{"formula": "Pt₂RuLa₃", "sg": "P4/mmm", "case": "99Ru Mössbauer parameters", "xc": "r²SCAN", "Ru isomer shift relative to Ru metal [mm/s]": -0.05, "nuclear quadrupole coupling constant of ruthenium [mm/s]": 0.12, "electric field gradient Vzz at Ru [×10²¹ V/m²]": 1.49, "(Vxx − Vyy)/Vzz at the Ru site": 0.00}
{"formula": "RbMnAtO6", "sg": "P312", "xc": "r²SCAN", "net magnetic moment μ [Bohr magnetons per atom]": 0.0}
{"formula": "Ca2Cu4ZnSi3", "sg": "P-4m2", "xc": "r²SCAN", "number of electrons in occupied 3d states per Cu atom": 9.7, "EF-referenced center of mass of the occupied Cu 3d partial DOS [eV]": -3.63, "number of electrons in occupied 3d states per Zn atom": 10, "EF-referenced center of mass of the occupied Zn 3d partial DOS [eV]": -7.59, "number of electrons in occupied 3p states per Si atom": 3.7, "EF-referenced center of mass of the occupied Si 3p partial DOS [eV]": -2.95}
{"formula": "Al₃TiSc₂", "sg": "Imma", "xc": "r²SCAN", "3d-projected local density of states at the Fermi level per eV per scandium atom": 0.63, "3d-projected local density of states at the Fermi level per eV per titanium atom": 1.02, "3p-projected local density of states at the Fermi level per eV per aluminum atom": 0.11}
{"formula": "Pt₄NiSr₂Sb₃", "sg": "P-4m2", "xc": "r²SCAN", "Bader volume averaged over Sr sites [Å^3]": 18.6, "Bader volume averaged over Ni sites [Å^3]": 15.0, "Bader volume averaged over Pt sites [Å^3]": 25.3, "Bader volume averaged over Sb sites [Å^3]": 22.2}
{"formula": "CuC₁₀N₂H₆I₄Cl₂", "sg": "P-1", "xc": "r2SCAN+rVV10", "shear elastic modulus [GPa]": 5.2, "elastic modulus [GPa]": 13.7, "Poisson's ratio σ": 0.31, "density [g/cc]": 3.04, "bulk modulus under hydrostatic loading [GPa]": 9.9, "universal anisotropy index A^U": 4.8}
{"formula": "Ag₂CaSbS₄", "sg": "I-4m2", "xc": "r²SCAN", "average interband dielectric loss factor ε″ over the 800–2500 nm band": 8.3}
{"formula": "AuPd₃Sr₄", "sg": "Pmm2", "xc": "r²SCAN", "ΔHf [eV per atom]": -0.7}